First-principles data

Within DD-PBE0 on HSE06 geometries, a defect pair of a silicon dopant on a gallium site and a carbon dopant on an oxygen site in monoclinic Ga2O3 (charge: 0 e, spin: 1/2, sites: Ga (CN = 4, mean d(Ga–O) = 1.84 Å) and O (CN = 3, mean d(O–Ga) = 1.87 Å), approx. symmetry: C1) is found to have a summed spin population Σρ(C) of 0.80 electrons, a summed spin population Σρ(Ga) of 0.01 electrons, a summed spin population Σρ(O) of 0.16 electrons and a summed spin population Σρ(Si) of 0.03 electrons.
A defect pair of a nitrogen dopant on an oxygen site and a carbon dopant on an oxygen site in baddeleyite (ZrO2) (S = 1/2 center of charge +2 and roughly C1 symmetry, on one O site coordinated by 3 Zr at 2.09 Å on average and another by 3 Zr at 2.09 Å on average) was studied in DD-PBE0 on HSE06 geometries, where its summed spin population Σρ(C) equals 0.38 electrons, its summed spin population Σρ(N) equals 0.20 electrons, its summed spin population Σρ(O) equals 0.15 electrons and its summed spin population Σρ(Zr) equals 0.27 electrons.
Substitutional indium in diamond (C) (defect charge 0, electron spin 1/2, point symmetry close to C_3v) was studied in r²SCAN on HSE06 geometries, where its summed spin population Σρ(C) equals 0.93 electrons and its summed spin population Σρ(In) equals 0.07 electrons.
A defect pair of a scandium dopant on a hafnium site and a carbon dopant on an oxygen site in monoclinic HfO2 (q = 0, S = 1/2, 3-fold coordinated O site with a mean Hf–O distance of 2.08 Å, approximate C1 symmetry) was studied in HSE06 hybrid DFT, where its summed spin population Σρ(C) equals 0.65 electrons, its summed spin population Σρ(Hf) equals 0.10 electrons, its summed spin population Σρ(O) equals 0.24 electrons and its summed spin population Σρ(Sc) equals 0.01 electrons.
A defect pair of a magnesium dopant on a silicon site and a magnesium dopant on a silicon site in 4H-SiC [P6_3mc] (S = 2 defect in 4H, Q = 0, occupying Si_h and Si_k, ~C1 symmetry) was studied in r²SCAN on HSE06 geometries (remark: a state with opposed spins is lower; the ground state is unsure), where its summed spin population Σρ(C) equals 3.70 electrons, its summed spin population Σρ(Mg) equals 0.20 electrons and its summed spin population Σρ(Si) equals 0.10 electrons.